DFT results

## GaP, phosphorus-site germanium, charge 0, spin 1/2, about C1 symmetry, nucleus: P with 4 Ga at 2.36 to 2.39 Å, 3.8 Å from the atom with the most spin
HSE results
remark: sensitive to the k-mesh; the isotropic part lacks core polarization
principal ³¹P hyperfine value (smallest in size): 12.8 MHz
principal ³¹P hyperfine value (middle in size): 13.9 MHz
principal ³¹P hyperfine value (largest in size): 82.1 MHz